Simulation summary

Calculations on the reaction CuCl* + Al* → AlCl* + Cu* on Cu(111) with harmonic transition-state theory on rev-vdW-DF2 (remark: this method missed its lab check on barriers; the saddle is only one stage's, and another may be higher; DFT didn't follow the whole path) yield a log₁₀(k_−1/s⁻¹), reverse step, per site with θ = 1 for each reacting adsorbate, T = 300 °C of 5.8.